DFT results

| Crystal | Symmetry | Case | Theory | Result |
|---|---|---|---|---|
| LaRh6Si3Sb | No. 187 | - | r2SCAN+SOC | electronic DOS in a window of about ±0.4 eV centered on the Fermi energy 0.396 states/eV per atom |
| Ti3CuAl8 | No. 44 | - | GGA-PBEsol | electronic DOS in a window of about ±0.4 eV centered on the Fermi energy 0.458 states/eV per atom |
| BaIr2GaSn | P4/nmm | neutral Ir-on-Sn antisite, 30-atom cell | HSE06 hybrid DFT | electronic DOS in a window of about ±0.4 eV centered on the Fermi energy 0.386 states/eV per atom |
| Zr3MoRh2 | No. 123 | Nb-on-Zr substitution (14-fold site), 1 in every 12 substituted | DFT-LDA | electronic DOS in a window of about ±0.4 eV centered on the Fermi energy 0.704 states/eV per atom |
| Ta8NiB6 | No. 38 | near pair | HSE06 hybrid DFT | electronic DOS in a window of about ±0.4 eV centered on the Fermi energy 0.264 states/eV per atom |
| HfCo4Al3 | No. 123 | - | BEEF-vdW | electronic DOS in a window of about ±0.4 eV centered on the Fermi energy 0.519 states/eV per atom; DOS spin polarization near E_F 26.31 %; maximum local spin moment 0.351 μ_B |
| AgSn2GeAs4 | No. 121 | neutral Ag monovacancy, 32-atom supercell | GGA-PBEsol | electronic DOS in a window of about ±0.4 eV centered on the Fermi energy 0.344 states/eV per atom |
| Ba5Ag2Sn | No. 69 | Pb-on-Ag substitution, 1 in every 8 substituted | r2SCAN meta-GGA | electronic DOS in a window of about ±0.4 eV centered on the Fermi energy 0.876 states/eV per atom |
| Hf2Zr2S5Te3 | P1 | - | DFT-LDA | electronic DOS in a window of about ±0.4 eV centered on the Fermi energy 0.232 states/eV per atom |
| CuMn4GaSe8 | No. 119 | neutral Se monovacancy (next to 1 Ga and 3 Mn), 28-atom supercell | DFT-LDA | electronic DOS in a window of about ±0.4 eV centered on the Fermi energy 0.439 states/eV per atom; DOS spin polarization near E_F 63.75 %; net spin magnetic moment per cell 31.72 μ_B; maximum local spin moment 4.231 μ_B |
| MgNbPd6 | No. 123 | - | DFT-LDA | electronic DOS in a window of about ±0.4 eV centered on the Fermi energy 0.558 states/eV per atom |
| Hf2ZrCo2Si3 | No. 63 | - | r2SCAN+SOC | electronic DOS in a window of about ±0.4 eV centered on the Fermi energy 0.680 states/eV per atom |
| HfCr2Al5 | No. 12 | - | HSE06 hybrid DFT | electronic DOS in a window of about ±0.4 eV centered on the Fermi energy 0.380 states/eV per atom |
| Sc5Sb4Se | No. 71 | neutral Se-on-Sb antisite (site 2 of 2), 30-atom supercell | OFR2 | electronic DOS in a window of about ±0.4 eV centered on the Fermi energy 0.362 states/eV per atom |
| HfPt3Se6Te2 | No. 156 | P-on-Se substitution (site 2 of 6), 1 in every 18 substituted | HSE06+D3(BJ) | electronic DOS in a window of about ±0.4 eV centered on the Fermi energy 0.189 states/eV per atom |
| Sc3Ir2Sn | No. 123 | neutral Ir monovacancy, 24-atom supercell | r2SCAN meta-GGA | electronic DOS in a window of about ±0.4 eV centered on the Fermi energy 0.532 states/eV per atom |